First-principles data

| Compound | Symmetry | Case | Functional | Remark | Result |
|---|---|---|---|---|---|
| V2MnCo | P4/mmm, tetragonal | (110) facet, 8.1 Å thin film | DFT (r2SCAN) | doubtful | vacuum work function 4.6 eV |
| Na3YIn2S6 | C2/m, monoclinic | - | DFT (r2SCAN) | - | formation energy per atom -1.4 eV/atom |
| NaLiAl2O4 | C2/m, monoclinic | neutral oxygen vacancy (6-fold site), 32-atom supercell | DFT (PBEsol) | - | calculated width of the largest electronic gap close to EF 3.310 eV; calculated energy gap between occupied and unoccupied states 3.310 eV |
| SrAlSi | P-6m2, hexagonal | (11-20) facet, 8.5 Å thin film | DFT (PBEsol) | - | mean density of states in a window of roughly ±0.2 eV centred on EF 0.498 states/eV per atom |
| germanium nitride | I-43d, cubic | - | HSE03 | - | calculated width of the largest electronic gap close to EF 2.712 eV; calculated energy gap between occupied and unoccupied states 2.712 eV |
| Li4Ag2InBi | R3m, rhombohedral | neutral lithium antisite on the silver site (next to 1 Bi, 3 In and 10 Li), 32-atom cell, μi = μi(pure element) | DFT (r2SCAN) | doubtful: it includes the strain energy of another functional's geometry | E_form -0.1 eV |
| tetragonal YOCl | P4/nmm | (100) surface, 9.8 Å film | revPBE | - | ionization potential 5.8 eV |
| Ru2Pt | Immm, orthorhombic | manganese-on-ruthenium substitution, 1/18 substitution | DFT (PBE) | - | cell length a 2.723 Å; unit cell dimension b 3.823 Å; lattice parameter c 8.271 Å; avg. dopant–NN distance (12 neighbors) 2.720 Å; relative variation of the volume per atom -0.284 % |